Si2CGe (P3m1), P_C defect, 1/9 substitution / rVV10 (remark: doubtful: it includes the strain energy of another functional's geometry) / ΔE_sub: -1.04 eV
YTaO4 (P21), N_O defect (next to 3 O, 2 Ta and 2 Y), 1/16 substitution / RPBE / ΔE_sub: 4.63 eV
Ta3WN4 (P-6m2), Bi substituting for Ta (site 2 of 2), 1 in 12 / AM05 (remark: doubtful: it includes the strain energy of another functional's geometry) / ΔE_sub: 7.02 eV
GaAlP2 (R3m), Ni substituting for Al, 1 in 7 / DFT-PBE / ΔE_sub: 2.27 eV
Sb2STe2 (P3m1), Cl_S defect (site 2 of 3), 1/9 substitution / PET-OMAD-S+D3(BJ) (machine-learned potential) / ΔE_sub: -0.34 eV
Cd2HgS2Te (P3m1), P_S defect (next to 3 Cd and 1 Hg), 1/8 substitution / MACE-MPA-0 (machine-learned potential) / ΔE_sub: 1.08 eV
MoSn3S8 (R-3m), Sb substituting for Sn, 1 in 6 / DFT-PBE / ΔE_sub: 0.18 eV
MgGe2Br6 (P-3m1), In_Ge defect, 1/8 substitution / rVV10 / ΔE_sub: 0.08 eV